DFT results

With MACE-MPA-0 (machine-learned potential), we obtain for a neutral tungsten vacancy (site 5 of 5) in MoW5N6 in P3m1 (48 atoms per supercell, pure elements as reference) a formation energy of 1.31 eV.
With r²SCAN, we obtain for a neutral P vacancy (site 3 of 4) in Al5P4Sb in Cm (30-atom cell, from the pure elements) a formation energy of 4.80 eV.
With GGA-PBEsol, we obtain for neutral cobalt on the gallium site in GaCo3Mn2 in P-3m1 (36 atoms per supercell, pure elements as reference) a formation energy of 1.52 eV.
Calculations on neutral rhodium on the indium site in InZnRhSr in R3m (32 atoms per supercell, pure elements as reference) with r2SCAN+SOC (remark: doubtful: it includes the strain energy of another functional's geometry) yield a formation energy of 0.73 eV.
Calculations on neutral aluminum on the silver site in Al4Ag3 in R3 (28-atom cell, Al-rich growth conditions) with r2SCAN+SOC (remark: doubtful: it includes the strain energy of another functional's geometry) yield a formation energy of 0.11 eV.
Calculations on a neutral nitrogen vacancy in ZnMnLa2N in P4/mmm (30 atoms per supercell, pure elements as reference) with MACE-MPA-0 (machine-learned potential) yield a formation energy of 3.15 eV.
With rVV10, we obtain for a neutral tellurium vacancy (site 5 of 6) in BiSb2GaTe6 in Cm (30 atoms per supercell, pure elements as reference) a formation energy of 1.21 eV.
Calculations on a neutral selenium vacancy in PtSeTe in P21/m (24 atoms per supercell, pure elements as reference) with GGA-PBEsol yield a formation energy of 1.77 eV.
With r²SCAN, we obtain for neutral nitrogen in an interstitial position in CuAu8Ge2 in C2/m (33 atoms per supercell, pure elements as reference) (remark: doubtful: the cell, or its vacuum, may be too small for this result) a formation energy of 2.03 eV.
With HSE, we obtain for a neutral gallium vacancy (site 4 of 6) in AlGa3N3P in P3m1 (48 atoms per supercell, pure elements as reference) (remark: doubtful: it includes the strain energy of another functional's geometry) a formation energy of 6.71 eV.
With r²SCAN, we obtain for neutral hydrogen in an interstitial position in Co2MnMo in P4/mmm (32 atoms per supercell, pure elements as reference) (remark: doubtful) a formation energy of 0.09 eV.
With r²SCAN, we obtain for a neutral Cu interstitial in Na3HgF6 in R3 (30-atom cell, from the pure elements) a formation energy of -5.61 eV.
Calculations on a neutral phosphorus vacancy in Ag3Cs3P2 in R-3m (32 atoms per supercell, pure elements as reference) with r²SCAN yield a formation energy of 2.81 eV.
Calculations on a neutral Ge vacancy in Mg2GeO4 in Fddd (28-atom cell, from the pure elements) with GGA-PBEsol yield a formation energy of 11.14 eV.
With PET-MAD-S 1.6 (machine-learned potential), we obtain for neutral sulfur on the titanium site in Cu3TiS4 in I-42m (32 atoms per supercell, pure elements as reference) a formation energy of 5.33 eV.
With r2SCAN+rVV10, we obtain for a neutral zinc vacancy in Ga2ZnIr4Fe in P4/mmm (32 atoms per supercell, pure elements as reference) (remark: doubtful: it includes the strain energy of another functional's geometry) a formation energy of 1.96 eV.